Simulation summary

[r2SCAN+rVV10] clean Ru(0001) surface, band of the rock of CH3 bonded to Ru and Si (mixed with the rock of CH3 bonded to Si; the highest in wavenumber of 3 such; one mode per cell) at the reacting site after the step SiHMe3 → SiMe3* + H*, 1.0 nm² surface cell (remark: such values missed their lab check in r2SCAN+rVV10; the product may have lower forms): harmonic wavenumber = 825 cm-1, harmonic wavenumber with D in place of H = 677 cm-1